crystal	case	method	remark	initial-state O 1s binding-energy shift (relative to its element's mean in the defect-free film) [eV]	initial-state O 1s binding-energy shift (relative to the same atom without the defect) [eV]
non-crystalline InGaZnO$_{4}$	O atom (bonded to 2 Ga and 1 Zn; 3.58 Å from the defect) at an O vacancy holding one H (charge +1; as H on metal; the missing O was bonded to 1 In and 2 Ga; nearest metals Ga at 1.9 Å, Ga at 2.1 Å, In at 2.3 Å, Zn at 2.8 Å and Zn at 3.1 Å)	r2SCAN meta-GGA	not checked against measurements; a learned potential made the glass; includes a lasting rearrangement of the glass; without the cell's charged background, about 0.2 eV higher per unit of positive charge; with the core hole its sign may differ	0.27	0.06
amorphous In-Ga-Zn oxide (In:Ga:Zn = 1:1:2)	O atom (bonded to 1 In and 2 Ga; to 1 In, 1 Ga and 2 Zn without the defect; 1.56 Å from the defect) at interstitial H (charge -1; as a hydroxyl; nearest metals Zn at 2.6 Å, Zn at 2.6 Å, Ga at 2.6 Å, Ga at 2.6 Å and In at 2.9 Å)	r2SCAN meta-GGA	not checked against measurements; a learned potential made the glass; metals trap two of the electrons, and in HSE06 such forms are almost never as stable as charge +1; includes a lasting rearrangement of the glass; without the cell's charged background, about 0.2 eV higher per unit of positive charge; with the core hole its sign may differ	0.20	-0.60
amorphous In-Ga-Zn oxide (In:Ga:Zn = 4:2:3)	O atom (bonded to 2 In and 1 Ga; 2.63 Å from the defect) at an O vacancy (charge 0; the missing O was bonded to 1 In, 1 Ga and 1 Zn; nearest metals Ga at 1.5 Å, Zn at 1.6 Å, In at 2.1 Å, In at 3.2 Å and In at 3.4 Å)	r2SCAN meta-GGA	not checked against measurements; a learned potential made the glass; with the core hole its sign may differ	-0.04	-0.11
a-In-Zn-O (cation ratio In:Zn = 1:2)	O atom (bonded to 2 In and 2 Zn; 2.39 Å from the defect) at interstitial H (charge -1; as H on metal; nearest metals Zn at 1.6 Å, In at 2.0 Å, Zn at 2.3 Å, Zn at 2.8 Å and In at 3.3 Å)	r2SCAN meta-GGA	not checked against measurements; a learned potential made the glass; usually not the lowest form at this charge; without the cell's charged background, about 0.2 eV higher per unit of positive charge; with the core hole its sign may differ	-0.56	-0.29
amorphous In-Ga-Zn oxide (In:Ga:Zn = 1:1:4)	O atom (bonded to 1 In, 1 Ga and 1 Zn; 3.25 Å from the defect) at interstitial H (charge -1; as a hydroxyl; nearest metals Zn at 2.4 Å, Zn at 2.4 Å, Ga at 3.1 Å, In at 3.4 Å and Ga at 3.4 Å)	r2SCAN meta-GGA	not checked against measurements; a learned potential made the glass; metals trap two of the electrons, and in HSE06 such forms are almost never as stable as charge +1; without the cell's charged background, about 0.2 eV higher per unit of positive charge; with the core hole its sign may differ	-0.34	-0.18
a-In-Zn-O (cation ratio In:Zn = 5:1)	O atom (bonded to 3 In and 1 Zn; 3.60 Å from the defect) at interstitial H (charge +1; as a hydroxyl; nearest metals Zn at 2.6 Å, In at 2.7 Å, Zn at 2.8 Å, In at 2.9 Å and In at 3.2 Å)	r2SCAN meta-GGA	not checked against measurements; a learned potential made the glass; without the cell's charged background, about 0.2 eV higher per unit of positive charge; with the core hole its sign may differ	0.10	0.08
amorphous 1:3:2 indium-gallium-zinc oxide	O atom (bonded to 2 In and 1 Ga; 3.38 Å from the defect) at interstitial H (charge -1; as a hydroxyl; nearest metals Ga at 2.4 Å, In at 2.7 Å, In at 2.8 Å, Ga at 3.1 Å and Zn at 3.4 Å)	r2SCAN meta-GGA	not checked against measurements; a learned potential made the glass; metals trap two of the electrons, and in HSE06 such forms are almost never as stable as charge +1; without the cell's charged background, about 0.2 eV higher per unit of positive charge; with the core hole its sign may differ	-0.43	0.14
non-crystalline Ga$_{2}$O$_{3}$	O atom (bonded to 3 Ga; 2.88 Å from the defect) at interstitial H (charge -1; as H on metal; nearest metals Ga at 1.5 Å, Ga at 3.0 Å, Ga at 3.1 Å, Ga at 3.1 Å and Ga at 3.2 Å)	r2SCAN meta-GGA	not checked against measurements; a learned potential made the glass; usually not the lowest form at this charge; without the cell's charged background, about 0.2 eV higher per unit of positive charge; with the core hole its sign may differ	0.49	0.05
amorphous In-Ga oxide (In:Ga = 1:5)	O atom (neighbours Ga at 1.89 Å (which has 4 O), Ga at 1.92 Å (4 O), In at 2.25 Å (5 O), In at 2.53 Å (5 O); 2.51 Å from the defect) at an O vacancy (charge +2; the missing O was bonded to 1 In and 3 Ga; nearest metals In at 2.0 Å, Ga at 2.2 Å, Ga at 2.4 Å, Ga at 2.8 Å and Ga at 3.3 Å)	r2SCAN meta-GGA	not checked against measurements; a learned potential made the glass; includes a lasting rearrangement of the glass; without the cell's charged background, about 0.2 eV higher per unit of positive charge; with the core hole its sign may differ	0.99	0.58
amorphous In-Ga-Zn oxide (In:Ga:Zn = 2:1:2)	O atom (bonded to 2 In, 1 Ga and 1 Zn; 2.76 Å from the defect) at an O vacancy holding one H (charge +1; as H on metal; the missing O was bonded to 3 In; nearest metals In at 2.1 Å, In at 2.1 Å, In at 2.6 Å, In at 3.3 Å and Zn at 3.5 Å)	r2SCAN meta-GGA	not checked against measurements; a learned potential made the glass; without the cell's charged background, about 0.2 eV higher per unit of positive charge; with the core hole its sign may differ	0.53	0.15
amorphous In-Ga-Zn oxide (In:Ga:Zn = 3:1:1)	O atom (bonded to 2 In, 1 Ga and 1 Zn; 3.27 Å from the defect) at interstitial H (charge +1; as a hydroxyl; nearest metals Ga at 2.6 Å, In at 2.6 Å, In at 2.6 Å, In at 3.0 Å and Zn at 3.2 Å)	r2SCAN meta-GGA	not checked against measurements; a learned potential made the glass; without the cell's charged background, about 0.2 eV higher per unit of positive charge; with the core hole its sign may differ	0.49	0.03
amorphous Ga-Zn oxide (Ga:Zn = 1:2)	O atom (bonded to 2 Ga and 1 Zn; 3.09 Å from the defect) at an O vacancy (charge 0; the missing O was bonded to 1 Ga and 2 Zn; nearest metals Zn at 1.4 Å, Ga at 1.5 Å, Zn at 2.2 Å, Ga at 3.2 Å and Ga at 3.5 Å)	r2SCAN meta-GGA	not checked against measurements; a learned potential made the glass; with the core hole its sign may differ	-0.24	-0.19